Calculated properties

Task: estimate the r2SCAN result for Sc5Hf3 in Pmm2.
Answer: cohesion energy calculated with SO coupling 4.75 eV per atom

Q: What does r2SCAN give for AuMgZr in P6₃/mmc, no. 194?
A: The ΔHf is -0.5 eV per atom.

Task: estimate the r2SCAN result for PbS₆Ta₃ in P6₃/mcm, no. 193.
Answer: zz component of the Pb electric-field-gradient tensor in its principal axis system -5.94 ×10²¹ V/m², quadrupole asymmetry parameter for lead 0.00, zz component of the S electric-field-gradient tensor in its principal axis system 2.16 ×10²¹ V/m², quadrupole asymmetry parameter for sulfur 0.64, absolute value of the nuclear quadrupole coupling constant of sulfur 3.63 MHz and max. NQR freq. (S) 1.93 MHz

Task: estimate the HSE06 result for HoPr₂Rb₃Te₆ in C2/m, no. 12 (remark: 4f levels left out).
Answer: calculated E_gap 1.9 eV

Task: estimate the r2SCAN result for KUVO6 in P21/c.
Answer: K/μ 2.17, speed of sound (longitudinal) 3.66 km/s, shear sound velocity 1.95 km/s, Debye sound velocity vD 2.18 km/s, θD 254 K and minimal lattice thermal conductivity (k_min) 0.65 W/m-K

Task: estimate the r2SCAN result for FePt9Al2 in P4/mmm.
Answer: magnitude of ms(Fe) with SOC 3.61 μ_B

Task: estimate the r2SCAN result for Eu2B5O9Cl in Pnn2.
Answer: dNN(B–O) 1.35 Å, dNN(Eu–O) 2.51 Å and dNN(Eu–Cl) 2.95 Å

Task: estimate the r2SCAN result for Ga₂TaV₃ in C2/m, no. 12.
Answer: electronic density of states N(EF) with SO coupling 0.50 per eV per atom

Task: estimate the r2SCAN result for AcMo₂NaO₈ in I4̄, no. 82.
Answer: in-plane (ab) hole effective mass 2.8 m_e and mh* along c 16 m_e

Task: estimate the r2SCAN result for HoK₃O₆Sm₂ in C2/m, no. 12.
Answer: mean K Bader volume 18.9 Å3, mean Sm Bader volume 15.9 Å3, mean Ho Bader volume 13.5 Å3 and mean O Bader volume 16.3 Å3

Task: estimate the r2SCAN result for S₃Se₄SiY₈ in R3̄m, no. 166.
Answer: ε″ (interband, 3 eV) 4.0 and ε″ (interband, 5 eV) 6.1

Q: What does r²SCAN+rVV10 give for AlLa₃S₆ in Cmc2₁, no. 36?
A: The bandgap pressure coefficient αP is -25.2 meV/GPa, the calculated volume deformation potential of the band gap aV is 1.61 eV, the calculated direct-gap volume deformation potential aV is 1.61 eV and the bulk modulus B is 63.9 GPa.

Q: What does r2SCAN give for K3LiSiO4 in P21/c?
A: The bulk elastic modulus is 40 GPa.

In experiments on Ti3Sn (P63/mmc), the density is 6 g/cm³.
Task: estimate the r2SCAN result for Ti3Sn in Pm-3m.
Answer: modulus of rigidity (G) 48.8 GPa, elastic modulus (E) 127 GPa, transverse contraction ratio 0.30, ρ 5.91 g cm⁻³, bulk modulus B 109 GPa and universal anisotropy 2.4

Task: estimate the r²SCAN+U result for Zn2Mn(PO4)2 in P-1.
Answer: electron occupation of the 2p subshell per oxygen atom 5.1 and occupied O 2p band centre relative to the VBM -4.17 eV

Q: What does r2SCAN give for BaMg₆Zn₂ in P4/mmm, no. 123?
A: The mean atoms-in-molecules (AIM) charge on Ba is 1.16 e, the mean atoms-in-molecules (AIM) charge on Mg is 0.42 e and the mean atoms-in-molecules (AIM) charge on Zn is -1.83 e.